Simulation summary

We ran RPBE-D3//r²SCAN+rVV10 on Si(100)-(2×1) with one NH2 and one H on each dimer (NH2 all on the same side of the row) and adsorbed HCOOH (molecular adsorption, coverage 0.85 nm⁻²) (remark: not checked against measurements; at best metastable, as a reacted form is lower in r2SCAN+rVV10) and found that its energy of adsorption, negative when adsorption is favorable is -0.60 eV.
We ran r²SCAN-D4//ωB97X-D3(BJ) on gaseous TiCpMe2 (name: (cyclopentadienyl)dimethyltitanium) (remark: not checked against measurements) and found that its ionisation energy (vertical) is 6.69 eV, its adiabatic IP is 6.45 eV, its vertical electron affinity is 0.31 eV, its adiabatic electron affinity is 0.59 eV and its anion vertical detachment energy is 0.81 eV.
We ran transition-state theory with Eckart tunneling on PBE0-D3(BJ)//ωB97X-D3(BJ) on the bimolecular oxidative-addition reaction between Pt(CH3)2(g) and SiH2Cl2(g) producing Pt(SiH2Cl)(CH3)2Cl(g) (remark: the same calculation in ωB97M-V missed its lab check on rates; overstated, as the saddle lies below the reactants; may be far slower at low pressure) and found that its log₁₀ of the rate coefficient in cm³ molecule⁻¹ s⁻¹ at 100 °C in the high-pressure limit is -9.6, its log₁₀ of the rate coefficient in cm³ molecule⁻¹ s⁻¹ at 200 °C in the high-pressure limit is -9.6, its log₁₀ of the rate coefficient in cm³ molecule⁻¹ s⁻¹ at 300 °C in the high-pressure limit is -9.9 and its log₁₀ of the rate coefficient in cm³ molecule⁻¹ s⁻¹ at 400 °C in the high-pressure limit is -10.5.
When a single Cu adatom at a B step (with a triangular microfacet) of Rh(111) is calculated with PBEsol (remark: the same calculation in r2SCAN+rVV10 missed its lab check on barriers), the activation energy for adatom hopping on the upper terrace is 0.131 eV, the E_a for hopping along the step foot is 0.515 eV, the E_hop for descent over the step (from the upper edge) is 0.550 eV, the Ehrlich–Schwoebel barrier for hopping (step-descent saddle energy minus terrace saddle energy) is 0.449 eV, the step-descent barrier by exchange, from the upper step edge is 0.703 eV and the additional step-edge barrier for exchange descent, taken as descent saddle energy minus terrace saddle energy is 0.601 eV.
We ran r2SCAN on indium(III) phosphide (InP) (F-43m, no. 216) ([210] tensile deformation with full transverse and shear relaxation) and found that its true tensile stress at 1% strain is 0.79 GPa, its true tensile stress at 2.5% strain is 1.95 GPa, its true tensile stress at 5% strain is 3.89 GPa, its true tensile stress at 7.5% strain is 5.72 GPa, its true tensile stress at 10% strain is 7.44 GPa and its true tensile stress at 12.5% strain is 8.94 GPa.
We ran r²SCAN+rVV10 on a free-standing h-BN monolayer with one H2 molecule on it and a four-atom pore (one N and its three neighbours removed) whose 6 edge atoms are replaced by O (at the transition state for permeation) and found that its H-H bond length in the molecule is 0.735 Å, its pore widening, taken as the average in-plane shift of the nearest atoms away from the guest is 0.01 Å, its largest shift in position of a sheet atom is 0.05 Å, its energy cost of deforming the sheet is 0.01 eV and its net spin moment is 0.00 μB.
When an isolated pair of neutral Li and V atoms (lowest electronic state found, relative to the separate atoms) is calculated with scalar-relativistic r²SCAN (remark: not checked against measurements; r2SCAN's free V atom has a configuration that isn't the lowest in CCSD(T)), the E_int at R = 1.1 Å is 11.70 eV, the E_int at R = 1.2 Å is 7.823 eV, the E_int at R = 1.3 Å is 5.357 eV, the E_int at R = 1.4 Å is 3.597 eV, the E_int at R = 1.5 Å is 2.411 eV and the E_int at R = 1.6 Å is 1.586 eV.
We ran LDA on r²SCAN+rVV10 geometries on the 6-cation-layer α-Ga2O3(11-20) slab (corundum, R-3c) in vacuum (indices for (a, b, c) = (5.0, 5.0, 13.4) Å, 4 H2O(ads) per 39 Å² on each side) (remark: the same calculation in r2SCAN+rVV10 missed its lab check) and found that its surface energy (mean of both faces, relative to the crystal and free H2O at 0 K) is -1.01 J m-2 and its binding energy per adsorbed H2O relative to the pristine film (negative for favorable binding) is -1.677 eV.